[DFT-r2SCAN] Ruddlesden-Popper Sr3Mo2O7 (space group I4/mmm): volume = 13.6 Å³ per atom
[DFT-PBEsol] Ta5W (space group C2/m, monoclinic): volume = 17.3 Å³ per atom
[r2SCAN+rVV10] Sr3Sn2Se7 (space group P2_1/c, monoclinic): volume = 29.6 Å³ per atom
[r2SCAN+rVV10] rocksalt SrTe (space group Fm-3m, cubic): volume = 37.0 Å³ per atom